DFT results

beta-Ga2O3 (space group C2/m), S on O's site, threefold (two octahedral Ga neighbors) O site, charge +2, S relaxed off the site, no free-carrier scattering, 1e20 defects/cm³, averaged over directions
functional: PBEsol (partly with r²SCAN force constants) + T-matrix and Boltzmann transport
remark: the same calculation in r2SCAN missed its lab check on dopants that give free carriers; the defect's scattering is probably a little low; probably a little high, from the phonon mesh
phonon thermal conductivity degradation (T = 300 K): 21 %
additional thermal resistivity at 300 K: 16 m K/kW

4H-SiC, Mn on C's site, 4H polytype, quasi-cubic (k) C site, charge +1, 2 unpaired electrons, Mn relaxed off the site, like an interstitial beside a vacancy, no free-carrier scattering, 1e20 defects/cm³, averaged over directions
functional: PBEsol (partly with r²SCAN force constants) + T-matrix and Boltzmann transport
remark: the same calculation in r2SCAN missed its lab check on dopants that give free carriers; the defect's scattering is probably a little low; leaves out scattering by the defect's spin or reorientation; from a small supercell, whose images affect the defect strongly
phonon thermal conductivity degradation (T = 300 K): 67 %
additional thermal resistivity at 300 K: 4.7 m K/kW